Simulation summary

Q: What does DFT-HSE06 give for interstitial C in ScAl7N8 [Cm] (an ordered alloy)?
A: The distance between C and its nearest neighbor N in the -2 charge state is 1.49 Å.

Q: What does DFT-HSE06 give for carbon replacing yttrium in YAl3N4 [Cm, No. 8] (chemically ordered alloy)?
A: The distance between C and its nearest neighbor N in the +1 charge state is 1.39 Å, the off-center displacement of C (charge state +1) is 0.78 Å, the distance between C and its nearest neighbor N in the -1 charge state is 1.35 Å and the off-center displacement of C (charge state -1) is 1.32 Å.

Task: estimate the DD-RSH-CAM result for interstitial C in Al7BN8 [Cm] (an ordered alloy).
Answer: distance between C and its nearest neighbor N in the +4 charge state 1.35 Å, distance between C and its nearest neighbor N in the +2 charge state 1.16 Å, distance between C and its nearest neighbor N in the 0 charge state 1.35 Å, distance between C and its nearest neighbor N in the -1 charge state 1.44 Å and distance between C and its nearest neighbor B in the -2 charge state 1.45 Å

Q: What does DFT-HSE06 give for interstitial C in Ta3N5 [Cmcm]?
A: The distance between C and its nearest neighbor N in the +4 charge state is 1.35 Å, the distance between C and its nearest neighbor N in the +2 charge state is 1.34 Å and the distance between C and its nearest neighbor N in the -2 charge state is 1.50 Å.

Q: What does DD-RSH-CAM give for carbon replacing gallium in α-gallium nitride?
A: The distance between C and its nearest neighbor N in the +1 charge state is 1.56 Å and the off-center displacement of C (charge state +1) is 0.02 Å.

Task: estimate the DFT-HSE06 result for carbon replacing silicon in β-silicon nitride (remark: this charge state isn't settled).
Answer: distance between C and its nearest neighbor N in the -2 charge state 1.50 Å and off-center displacement of C (charge state -2) 0.91 Å

Task: estimate the DD-RSH-CAM result for an interstitial carbon atom in hexagonal boron nitride.
Answer: distance between C and its nearest neighbor N in the +2 charge state 1.33 Å, distance between C and its nearest neighbor N in the +1 charge state 1.40 Å, distance between C and its nearest neighbor N in the 0 charge state 1.43 Å, distance between C and its nearest neighbor B in the -1 charge state 1.51 Å and distance between C and its nearest neighbor B in the -2 charge state 1.50 Å

Q: What does DFT-HSE06 give for carbon replacing aluminum in InAl7N8 [Cm, No. 8] (ordered alloy, Wyckoff position 4b, coordinated by 4 N at an average distance of 1.89 Å)?
A: The distance between C and its nearest neighbor N in the +1 charge state is 1.39 Å, the off-center displacement of C (charge state +1) is 0.58 Å, the distance between C and its nearest neighbor N in the 0 charge state is 1.45 Å, the off-center displacement of C (charge state 0) is 0.66 Å, the distance between C and its nearest neighbor N in the -1 charge state is 1.38 Å and the off-center displacement of C (charge state -1) is 1.17 Å.